With r2SCAN on r2SCAN+rVV10 geometries, we obtain for an O atom (in C2H8AlHfO3; bonded to Al and Hf; accepting an H bond from O) of the adsorbed product of the step Hf-O-H* + AlMe3 → Hf-O-AlMe2* + CH4 (earlier: HfCl4 binds at O-H and loses Cl as HCl, then H2O replaces the grafted group's Cl with OH, releasing HCl (three times)) on α-cristobalite SiO2(101) surface with 4.9 single silanol groups per nm² (adsorbate coverage of 0.61 per nm²) (remark: the product may have lower forms) an initial-state Bader charge of O (no core hole) of -1.41 e, a Bader charge of O with the core hole (hole charge included) of -0.81 e and a ΔN_Bader of the adsorbate (core-hole state minus ground state, overestimates charge transfer) of 0.19.